At the rev-vdW-DF2 level, SiH2Cl2 on Si-terminated NbSi2(10-12) with 16.9 Nb atoms per nm² preadsorbed (1.53 nm² cell) (remark: the surface itself rearranges; an adsorbed state may be short-lived; it may split as it lands; the layer has a lower arrangement that the search missed; the layer is metastable) shows a minimum adsorbate–surface Cl–Nb distance of 2.58 Å, a minimum adsorbate–surface Si–Nb distance of 2.50 Å, a minimum adsorbate–surface H–Nb distance of 1.97 Å, a r_max(Cl–Si), adsorbate-internal bonds of 2.32 Å and a r_max(Si–H), adsorbate-internal bonds of 1.64 Å.